DFT (r2SCAN) run on BaCuF5 [Imma] finished: gap slope with pressure = -12.8 meV/GPa, calculated gap slope with log volume = 0.82 eV, calculated least direct gap slope with log volume = 0.36 eV, log moment slope with log volume = -0.08, hydrostatic bulk modulus = 64.2 GPa
DFT (r2SCAN) run on Ti6RhIr [Cmmm] finished: states at Fermi level with spin-orbit coupling = 0.57 per eV per atom, cohesive energy with spin-orbit coupling = 5.45 eV/atom